Simulation summary

LDA predicts that MnPd2Sb (Fm-3m) (lattice parameters set to MnNi2Sb values) has an electronic density of states near the Fermi level (within about 0.2 eV) of 0.464 states/eV per atom, an average Fermi velocity of 5.561 10⁵ m/s, a spin polarisation in the vicinity of the Fermi level of -20.14 % and a maximum local spin moment of 3.346 μ_B.